We ran HISS on a neutral S vacancy defect (site 5 of 6) in a sheet of Sb3AsS6 (40-atom cell) (remark: doubtful) and found that its VBM depth below vacuum is 5.7 eV.

We ran r2SCAN on Ag4Ge2S4TeSe (space group Cm) and found that its average electron effective mass is 0.14 m_e.

When Sc8BiSbTe6 (space group No. 42) is calculated with PBEsol, the electronic DOS in a window of about ±0.4 eV centered on the Fermi energy is 0.656 states/eV per atom, the arithmetic mean of the Voigt and Reuss shear moduli is 38.22 GPa, the Young's modulus (Voigt–Reuss–Hill average) is 96.81 GPa, the maximum zone-centre vibrational frequency of the computational cell is 235.7 cm-1, the ΔH_mix relative to Sc4SbTe3 (Pmm2) and Sc4BiTe3 (Pmm2) is -0.424 meV atom⁻¹ and the νH is 0.267.

We ran r2SCAN+SOC on the neutral Pt self-interstitial in CaPtGe (space group No. 157) (27-atom cell) and found that its electronic DOS in a window of about ±0.4 eV centered on the Fermi energy is 0.322 states/eV per atom.

We ran PBEsol on a (010) slab of TiWO5 (space group No. 8) (7.6 Å film) and found that its VBM depth below vacuum is 7.0 eV.

When Ga replacing Al in TiMo2Al (space group No. 216) (1 in 16) is calculated with PBEsol, the substitutional energy is 0.0 eV.

When a (100) slab of Sr2Pt2Pd2P3 (space group No. 119) (8.3 Å film) is calculated with PBEsol, the surface formation energy is 1.3 J/m2.

When neutral He at an interstitial site in Sr3CaO4 (space group No. 221) (32-atom cell, from the pure elements) is calculated with r2SCAN, the energy of formation is 1.2 eV.

When the (11-20) surface of Co2NiSi3 (space group P-3m1) (7.8 Å film) is calculated with AM05, the electronic DOS in a window of about ±0.2 eV centered on the Fermi energy is 0.679 states/eV per atom.

When the (101) surface of Th2Ge (space group I4/mcm) (11.6 Å film) is calculated with r2SCAN+rVV10, the electronic DOS in a window of about ±0.2 eV centered on the Fermi energy is 0.933 states/eV per atom.

We ran PBEsol on a (001) surface slab of MoIr2 (about 11 Å thick ({0001} on the underlying hexagonal axes), with Rh for the outermost Ir) and found that its mean nearest-neighbour distance is 2.637 Å, its out-of-plane distance between the outermost atoms is 8.663 Å and its substituent–host nearest-neighbor distance in the film is 2.641 Å.

When a (0001) slab of MgAg3Zn3 (space group No. 176) (9.0 Å film) is calculated with HSE06 (remark: doubtful: it includes the strain energy of another functional's geometry), the surface formation energy is 0.8 J/m2.

We ran r2SCAN on the (010) surface of MgRuGa2 (space group P21/c) (7.4 Å film) and found that its surface formation energy is 1.6 J/m2.

We ran HSE06 on a (010) slab of NiCu2Al2 (space group No. 8) (3.5 Å film) (remark: doubtful) and found that its electronic DOS in a window of about ±0.2 eV centered on the Fermi energy is 0.269 states/eV per atom.

When a neutral Ca vacancy (next to 4 Au and 3 Ga) in Ca4AuGa3 (space group Pmm2) (32-atom cell, from the pure elements) is calculated with r2SCAN+rVV10+SOC (remark: doubtful: it includes the strain energy of another functional's geometry), the energy of formation is 2.1 eV.

We ran r2SCAN on the (010) surface of PtSeTe (space group P21/m) (5.9 Å film) (remark: doubtful: it includes the strain energy of another functional's geometry) and found that its surface formation energy is 0.8 J/m2.

When SrNi2Sb2 (space group No. 129) is calculated with r2SCAN, the volume is 21 A^3/atom.

We ran HSE06 on a (10-10) surface slab of Hf2Si (about 12 Å thick, with Ti for the outermost Hf) and found that its electronic DOS in a window of about ±0.2 eV centered on the Fermi energy is 0.435 states/eV per atom, its spin polarization around the Fermi energy is -16.79 % and its largest local spin magnetic moment μ_spin is 1.245 μB.

We ran revTPSS on a neutral S-on-Sn antisite in PbSn4S5 (space group No. 79) (30-atom cell, from the pure elements) (remark: doubtful: it includes the strain energy of another functional's geometry) and found that its energy of formation is 1.3 eV.

When a (11-20) slab of LaOH (space group No. 166) (10.0 Å film) is calculated with HISS, the E_vac − E_CBM is 1.0 eV.

When Te substituting for Bi in SrCuBi (space group P-6m2) (1 in 8) is calculated with MN12-SX, the electronic DOS in a window of about ±0.4 eV centered on the Fermi energy is 0.201 states/eV per atom.

We ran LDA on RuPd2O6 (space group No. 162) (remark: doubtful: it includes the strain energy of another functional's geometry) and found that its E_f is -0.7 eV/atom.

When Sb replacing Nb in 2H-NbS2 (space group No. 194) (1 in 8) is calculated with rVV10, the length of lattice vector a is 3.435 Å, the c lattice constant is 12.00 Å, the average distance from the dopant site to its 6 nearest neighbors is 2.672 Å and the lattice volume change on a per-atom basis is 3.611 %.

When a neutral Ta vacancy defect in HfZrTa2Te8 (space group No. 164) (36-atom cell) is calculated with TM, the electronic DOS in a window of about ±0.4 eV centered on the Fermi energy is 0.476 states/eV per atom.

When a (0001) slab of Sc4HfAl2 (space group No. 166) (21.8 Å film) is calculated with r2SCAN, the mean nearest-neighbour distance is 2.876 Å, the film thickness (nucleus to nucleus) is 20.64 Å and the shortest interatomic distance d_min is 2.807 Å.

When MgTaRh2 (space group No. 123) is calculated with HSE06, the electronic DOS in a window of about ±0.2 eV centered on the Fermi energy is 0.508 states/eV per atom and the average band velocity magnitude at EF is 4.733 10⁵ m/s.

We ran B1WC on Na3LuCl6 (space group No. 146) and found that its theoretical width of the largest electronic gap close to EF is 6.786 eV and its theoretical E_gap (HOMO-LUMO) is 6.786 eV.

We ran v2-sregTM on LiInMn4Rh6 (space group No. 139) and found that its magnetization M is 1.3 μB per atom.

We ran r2SCAN on a (11-20) slab of InGa2N2As (space group No. 156) (7.1 Å film) and found that its surface formation energy is 0.6 J/m2.

When Ni replacing Ir (site 2 of 3) in MgLa2Ir4Si3 (space group No. 21) (1 in 12) is calculated with PBEsol, the substitutional energy is 1.0 eV.

When Ba2NiSbO6 (space group No. 225) is calculated with r2SCAN+SOC, the electronic DOS in a window of about ±0.4 eV centered on the Fermi energy is 0.192 states/eV per atom.

We ran r2SCAN+SOC on N substituting for C (next to 2 Ge and 2 Si) in Ge3Si7C2 (space group Cm) (1 in 6) (remark: doubtful: it includes the strain energy of another functional's geometry) and found that its substitutional energy is -0.3 eV.